formula & space group & case & functional & remark & result \\
\hline
BaSr2AsN & No. 123 & - & r2SCAN + spin-orbit coupling & The undoped crystal's own electrons and holes change the coefficient by 10 μV/K or more up to 10¹⁹ per cm³ at 300 K, up to 10²⁰ at 600 K and up to 10²⁰ at 900 K, and the second set's often at heavier doping and lower temperature too. Those values, of which some even have their sign reversed, hang on the gap, and on giving electrons and holes the same relaxation time. r2SCAN usually makes a gap too narrow. HSE06 gives these bands a gap of 0.50 eV & intrinsic carrier density at 300 K 1.5e+18 per cm³; intrinsic carrier density at 600 K 1.1e+19 per cm³; intrinsic carrier density at 900 K 3.2e+19 per cm³ \\
In4SeS3 & No. 31 & free carriers (electrons) & HSE06 + spin-orbit coupling & - & maximum power factor per unit relaxation time (PF/τ) at 300 K 3.3 ×10¹⁰ W/(m K² s); maximum power factor per unit relaxation time (PF/τ) at 600 K 9.2 ×10¹⁰ W/(m K² s); maximum power factor per unit relaxation time (PF/τ) at 900 K 19 ×10¹⁰ W/(m K² s) \\